Simulation summary

r²SCAN gives MgLi2GeSe4 [I-42m, tetragonal] a formation enthalpy of -1.06 eV atom⁻¹.

r²SCAN gives Hf3Co2Ni2Si5 [Pmm2, orthorhombic] (at 4 GPa) an electronic density of states near the Fermi level (within about 0.4 eV) of 0.537 states/eV per atom.

BEEF-vdW predicts that NbPdNO [P4/nmm] has an electronic density of states near the Fermi level (within about 0.2 eV) of 0.559 states/eV per atom.

r²SCAN predicts that Ti2Ir2Co2MgGa [P-4m2, tetragonal] has a volume per atom of 13.7 Å3/atom.

GGA-PBEsol predicts that Mn2CrGa3 [P4/mmm, tetragonal] (remark: not the ground state) has a formation enthalpy of -0.05 eV atom⁻¹.

PET-OMat-S (machine-learned potential) gives Hf2Ir2Co2InSn [P-4m2, tetragonal] a second-order elastic constant C44 of 94.45 GPa, a VRH Poisson's ratio of 0.308, a vL (polycrystal) of 4.415 km s⁻¹, a transverse acoustic velocity vT in polycrystalline form of 2.324 km s⁻¹ and an elastic Debye temperature θD of 303.6 K.

GGA-PBEsol gives TiPdGe [Pnma, orthorhombic] (at 10 GPa) an electronic density of states near the Fermi level (within about 0.4 eV) of 0.424 states/eV per atom.

PBEsol+SOC predicts that cubic Laves phase YCo2 [Fd-3m] has a net magnetic moment μ of 0.55 μB per atom. In experiments on YCo2 (amorphous), the saturation moment per atom is 1.07 μB (approximate, moment per Co atom).

GGA-PBEsol predicts that Ga6In2N [Fm-3m, cubic] has a volume per atom of 18.6 Å3/atom.

r2SCAN+D3(BJ) predicts that TeAsBr [C2/m, monoclinic] has a VRH shear modulus G of 9.60 GPa, a Hill Young's modulus EH of 25.48 GPa and a VRH Poisson's ratio of 0.327.

r²SCAN gives Hg4ZnSeTe4 [R3m, rhombohedral] (+1% uniaxial deformation along [0001]) an avg. transverse strain εT of -0.290 %.

r²SCAN gives BaSrSn2Se4 [P2/m, monoclinic] a calculated minimum vertical band gap of 1.308 eV.

HSE06+D3(BJ) predicts that In4S2Se3Te [Pm] has a calculated minimum vertical band gap of 1.090 eV and a median of the energy distribution of optical transitions of 4.875 eV.

GGA-PBEsol gives ScY6GaN8 [P3m1, trigonal] (in the ScIn6GaN8 lattice) an electron effective mass of 0.36 m0.

HSE06+BSE predicts that PbFBr [Cmcm, orthorhombic] has a binding energy of the lowest Q = 0 exciton of 0.592 eV, an optical gap (lowest bright exciton) of 3.221 eV and a refractive index n at 589 nm with electron-hole interaction of 2.535.

r²SCAN gives BeZnSnGeP4 [C2] a volume per atom of 19.9 Å3/atom.

rev-vdW-DF2 predicts that AgCuBi2O2S2 [P-4m2, tetragonal] has a k (193 nm) of 2.309.

LDA gives GeSnC [I4_1md, tetragonal] (remark: doubtful: it relaxed to a cell whose proportions differ from the given one's by over 8%) a volume per atom of 18.1 Å3/atom.

r²SCAN predicts that BeZn6S7 [R3m] has an onset of the high-absorption region (α ≥ 10/μm) of 4.290 eV, an optical reflectivity at a wavelength of 589 nm of 17.85 %, a RI at 589 nm of 2.463, a k (589 nm) of 0.000, a RI at 193 nm of 3.596 and a k (193 nm) of 2.004.

MACE-MPA-0 (machine-learned potential) gives CoInPd4 [Pm] a VRH shear modulus G of 44.50 GPa, a Hill Young's modulus EH of 120.4 GPa, a VRH Poisson's ratio of 0.353, a vL (polycrystal) of 4.305 km s⁻¹, a transverse acoustic velocity vT in polycrystalline form of 2.050 km s⁻¹ and an elastic Debye temperature θD of 274.4 K.

HSE gives Hf2S [P63/mmc] (+2.25% shear strain between [0001] and [11-20]) (remark: doubtful) an electronic density of states near the Fermi level (within about 0.2 eV) of 0.335 states/eV per atom.

r²SCAN predicts that Co2BiSbO6 [R-3, rhombohedral] has a net magnetic moment μ of 0.60 μB per atom.

PET-OMAD-S (machine-learned potential) predicts that Rb3KCu2Sb2 [Pm] (-3.6% uniaxial strain along [100]) has a volume per atom of 33.8 Å3/atom.

optB86b-vdW predicts that LaInH6 [R-3m, rhombohedral] has a volume per atom of 10.7 Å3/atom.